DFT results

formula	space group	theory	remark	bulk modulus [GPa]
TaRhCu2Ni2	Imm2	HSE06	-	223
Zr5AgSn3	P63/mcm	PET-MAD-S 1.6 (machine-learned potential)	-	99
AgCu2	P3112	MACE-MPA-0 (machine-learned potential)	-	112
YbAgGe	P-62m	r2SCAN	-	76
Co2FeAl	I4/mmm	PBEsol	-	209
Fe10GaSn5	Immm	SevenNet-l3i5 (machine-learned potential)	doubtful: it relaxed to a cell whose proportions differ from the given one's by over 8%	129
MgYPd4Sn2	R-3m	MACE-MPA-0 (machine-learned potential)	-	99
ordered Cs0.5Rb0.5NaSe0.75S0.25	I4mm	MACE-MPA-0 (machine-learned potential)	-	21
Zn12SbAs7O24	P1	r2SCAN	-	33
Nb2IrRh	P4/mmm	HSE06	-	267
PbSnO3	R3c	PBEsol	-	131
Hf2TiVN4	R-3m	r2SCAN	-	277
Y5AgSeS3	Cm	PET-MAD-S 1.6 (machine-learned potential)	-	79
TaRu2	I41/amd	PBEsol	-	288
Ta4Cr3WN4	I4mm	r2SCAN	-	324
HfVSe4	P21/m	rVV10	-	37
ordered Ga0.25Al0.75As0.5P0.5	Pm	PET-OMAD-S+D3(BJ) (machine-learned potential)	-	79
K2Ge2F4ICl	Pm	r2SCAN	-	9
Pd4AgSn	C2/m	PBEsol	-	171
Li5Y3	Amm2	PBEsol	-	25
V3Si5Ge	C2	PET-OMat-S (machine-learned potential)	-	168
At2Br	C2	rVV10	-	15
HfZrTiNi4As2P2	Pm	SevenNet-0 (machine-learned potential)	-	142
ZrCoCu2	I4/mmm	r2SCAN	-	163
ordered InTa0.75Nb0.25O4	C2	MACE-MPA-0 (machine-learned potential)	-	155
W2Mo8Cr	C2/m	MACE-MPA-0 (machine-learned potential)	-	314
Ir5RhCo10	C222	PET-OMat-S (machine-learned potential)	-	147
Ba2Pt4Cu5Au	Cmmm	PBEsol	-	120
CaRhN	P4/mmm	PET-MAD-S 1.6 (machine-learned potential)	-	106
Li9SiGe2	Immm	MACE-MPA-0 (machine-learned potential)	-	29
Fe4CoGa	P4/mmm	PBEsol	-	187
LaYO3	P-6m2	r2SCAN	-	106